{"formula": "polar dissociation of an isolated LuI3 molecule to LuI2⁺ and I⁻ by electron impact", "xc": "ωB97M-V//ωB97X-D3(BJ)", "remark": "not checked against measurements", "0 K thermochemical threshold energy [eV]": 7.60}
{"formula": "gas-phase dissociative electron attachment e⁻ + SiMe2(OSiMe3)2 → (CH3)2SiOSi(CH3)2OSi(CH3)3 + CH3⁻", "case": "parent molecule: octamethyltrisiloxane", "xc": "B2GP-PLYP-D3(BJ)//ωB97X-D3(BJ)", "remark": "not checked against measurements", "0 K thermochemical threshold energy [eV]": 3.96}
{"formula": "the gas-phase dissociative electron attachment e⁻ + IrCp(CO)(NCMe) → Ir(CO)(NCMe)⁻ + Cp", "case": "NCMe: acetonitrile", "xc": "PBE0-D3(BJ)//ωB97X-D3(BJ)", "remark": "not checked against measurements; a ground state's spin is unsure", "0 K thermochemical threshold energy [eV]": 2.57}
{"formula": "gas-phase ion-pair formation e⁻ + HfF4(NHMe2) → HfF4⁻ + HNMe2⁺ + e⁻", "xc": "r²SCAN-D4//ωB97X-D3(BJ)", "remark": "not checked against measurements", "0 K thermochemical threshold energy [eV]": 8.69}
{"formula": "the gas-phase dissociative electron attachment e⁻ + CoH(chd) → Co(chd) + H⁻", "case": "chd: 1,3-cyclohexadiene", "xc": "PBE0-D3(BJ)//ωB97X-D3(BJ)", "remark": "not checked against measurements; a ground state's spin is unsure", "0 K thermochemical threshold energy [eV]": 2.43}
{"formula": "gas-phase dissociative electron attachment e⁻ + PHMe2 → PHMe + CH3⁻", "xc": "PBE0-D3(BJ)//ωB97X-D3(BJ)", "remark": "not checked against measurements", "0 K thermochemical threshold energy [eV]": 3.07}
{"formula": "gas-phase ion-pair formation e⁻ + SiF2(OEt) → SiF(OEt)⁺ + F⁻ + e⁻", "xc": "B2GP-PLYP-D3(BJ)//ωB97X-D3(BJ)", "remark": "not checked against measurements", "0 K thermochemical threshold energy [eV]": 10.39}
{"formula": "gas-phase dissociative ionization e⁻ + HfCl(OEt) → HfCl + OEt⁺ (rearranged) + 2 e⁻", "xc": "ωB97M-V//ωB97X-D3(BJ)", "remark": "not checked against measurements; the spin-orbit correction may lower a closed shell slightly too much", "0 K thermochemical threshold energy [eV]": 11.59}
{"formula": "gas-phase dissociative electron attachment e⁻ + BH(NMe3) → B(NMe3) + H⁻", "xc": "CCSD(T)//ωB97X-D3(BJ)", "remark": "not checked against measurements; a ground state's spin is unsure", "0 K thermochemical threshold energy [eV]": 2.92}
{"formula": "gas-phase ion-pair formation e⁻ + InMe(NEtMe) → In(NEtMe)⁺ + CH3⁻ + e⁻", "xc": "B2GP-PLYP-D3(BJ)//ωB97X-D3(BJ)", "remark": "not checked against measurements", "0 K thermochemical threshold energy [eV]": 7.54}
{"formula": "AlF2(CO) + F⁺ + 2e⁻ channel in the electron ionization of gas-phase AlF3(CO)", "xc": "ωB97M-V//ωB97X-D3(BJ)", "remark": "not checked against measurements", "0 K thermochemical threshold energy [eV]": 24.32}
{"formula": "gas-phase DEA pathway of RuBr(CO)4 with RuBr(CO)3⁻ as the ionic fragment and CO as the neutral fragment", "xc": "B2GP-PLYP-D3(BJ)//ωB97X-D3(BJ)", "remark": "not checked against measurements", "0 K thermochemical threshold energy [eV]": -2.03}